{"compound": "MnFe2Sn3", "space_group": "Cmmm", "system": "(010) surface", "method": "DFT (r2SCAN)", "vacuum work function [eV]": 4.4}
{"compound": "gamma-Nb4N3 (110)", "method": "DFT (LDA)", "vacuum work function [eV]": 3.6}
{"compound": "orthorhombic IrTiSi (101)", "space_group": "Pnma, #62", "method": "DFT (r2SCAN)", "vacuum work function [eV]": 4.2}
{"compound": "orthorhombic Pb3Sr7N2 (100)", "space_group": "Cmmm, #65", "method": "DFT (r2SCAN)", "vacuum work function [eV]": 2.7}